{"compound": "an isolated pair of neutral K and Re atoms", "system": "lowest electronic state found", "method": "scalar-relativistic r2SCAN", "E(HOMO) at a distance of 0.7 Å [eV]": -6.62, "E(HOMO) at a distance of 0.8 Å [eV]": -5.80, "E(HOMO) at a distance of 0.9 Å [eV]": -5.05, "E(HOMO) at a distance of 1 Å [eV]": -5.56, "E(HOMO) at a distance of 1.1 Å [eV]": -5.19, "E(HOMO) at a distance of 1.2 Å [eV]": -4.57}
{"compound": "Zn–Ir pair (neutral atoms, isolated)", "system": "energetically most favorable electronic state identified", "method": "scalar-relativistic r2SCAN", "E(HOMO) at a distance of 0.35 Å [eV]": -1.76, "E(HOMO) at a distance of 0.4 Å [eV]": -1.88, "E(HOMO) at a distance of 0.45 Å [eV]": -2.22, "E(HOMO) at a distance of 0.5 Å [eV]": -3.49, "E(HOMO) at a distance of 0.6 Å [eV]": -5.54, "E(HOMO) at a distance of 0.7 Å [eV]": -5.32}
{"compound": "Na–As pair (neutral atoms, isolated)", "system": "energetically most favorable electronic state identified", "method": "scalar-relativistic r2SCAN", "E(HOMO) at a distance of 1.1 Å [eV]": -4.74, "E(HOMO) at a distance of 1.2 Å [eV]": -4.64, "E(HOMO) at a distance of 1.3 Å [eV]": -4.55, "E(HOMO) at a distance of 1.4 Å [eV]": -4.48, "E(HOMO) at a distance of 1.5 Å [eV]": -4.40, "E(HOMO) at a distance of 1.6 Å [eV]": -4.28}
{"compound": "Ni–Pd pair (neutral atoms, isolated)", "system": "energetically most favorable electronic state identified", "method": "scalar-relativistic r2SCAN", "E(HOMO) at a distance of 1.3 Å [eV]": -3.75, "E(HOMO) at a distance of 1.4 Å [eV]": -3.85, "E(HOMO) at a distance of 1.5 Å [eV]": -3.96, "E(HOMO) at a distance of 1.6 Å [eV]": -4.17, "E(HOMO) at a distance of 1.8 Å [eV]": -4.76, "E(HOMO) at a distance of 2 Å [eV]": -4.94}
{"compound": "an isolated pair of neutral C and Cu atoms", "system": "lowest electronic state found", "method": "scalar-relativistic r2SCAN", "E(HOMO) at a distance of 0.4 Å [eV]": -5.99, "E(HOMO) at a distance of 0.45 Å [eV]": -5.74, "E(HOMO) at a distance of 0.5 Å [eV]": -6.18, "E(HOMO) at a distance of 0.6 Å [eV]": -5.61, "E(HOMO) at a distance of 0.7 Å [eV]": -5.56, "E(HOMO) at a distance of 0.8 Å [eV]": -5.59}
{"compound": "Rh–Tl pair (neutral atoms, isolated)", "system": "energetically most favorable electronic state identified", "method": "scalar-relativistic r2SCAN", "E(HOMO) at a distance of 1.5 Å [eV]": -4.04, "E(HOMO) at a distance of 1.6 Å [eV]": -3.96, "E(HOMO) at a distance of 1.8 Å [eV]": -3.92, "E(HOMO) at a distance of 2 Å [eV]": -3.89, "E(HOMO) at a distance of 2.2 Å [eV]": -4.19, "E(HOMO) at a distance of 2.4 Å [eV]": -4.22}
{"compound": "Li–Co pair (neutral atoms, isolated)", "system": "energetically most favorable electronic state identified", "method": "scalar-relativistic r2SCAN", "E(HOMO) at a distance of 0.07 Å [eV]": -5.59, "E(HOMO) at a distance of 0.1 Å [eV]": -5.54, "E(HOMO) at a distance of 0.125 Å [eV]": -5.55, "E(HOMO) at a distance of 0.15 Å [eV]": -5.57, "E(HOMO) at a distance of 0.2 Å [eV]": -5.61, "E(HOMO) at a distance of 0.25 Å [eV]": -5.68}
{"compound": "an isolated pair of neutral Zn and Re atoms", "system": "lowest electronic state found", "method": "scalar-relativistic r2SCAN", "E(HOMO) at a distance of 1.4 Å [eV]": -4.84, "E(HOMO) at a distance of 1.5 Å [eV]": -4.57, "E(HOMO) at a distance of 1.6 Å [eV]": -4.36, "E(HOMO) at a distance of 1.8 Å [eV]": -4.05, "E(HOMO) at a distance of 2 Å [eV]": -4.23, "E(HOMO) at a distance of 2.2 Å [eV]": -3.93}